Task: estimate the r2SCAN meta-GGA result for orthorhombic strontium bismuth niobium oxide(100) surface (space group Cmc2₁, No. 36).
Answer: specific surface energy 0.79 J m⁻²

Q: What does r²SCAN+rVV10 give for an orthorhombic Cu₂SnTe₃(101)/fcc copper(111) stack?
A: The separation work is 1.56 J m⁻², the smallest cross-interface atomic separation is 2.46 angstrom and the work function of the film minus that of the substrate is -0.432 eV.

Q: What does r²SCAN+rVV10 give for a monoclinic CuAl(101̄)/rhombohedral aluminum fluoride (0001) stack (remark: this method failed a lab check: work of separation)?
A: The separation work is 0.946 J m⁻².

Task: estimate the r²SCAN+rVV10 with HSE06 band edges result for the tetragonal titanium trialuminide (112)/orthorhombic Ge₂ON₂(110) contact (remark: this method failed a lab check: a barrier's change between two metals on one substrate).
Answer: Schottky barrier to the conduction band 0.983 eV and Schottky barrier to the valence band 3.48 eV